First-principles data

According to MS0, InGeS3 in P-31m, #162 (remark: doubtful: it includes the strain energy of another functional's geometry) has an energy of formation of -0.47 eV per atom. At the SevenNet-l3i5 (machine-learned potential) level, Au8Sb in I4/mmm shows an energy of formation of 0.03 eV per atom. According to PET-OMat-S (machine-learned potential), NbMnAs in P-62m, #189 (remark: not the ground state) has an energy of formation of -0.43 eV per atom. At the DFT (r2SCAN) level, YRh4Ge2 in P42/mnm, #136 shows an energy of formation of -0.75 eV per atom.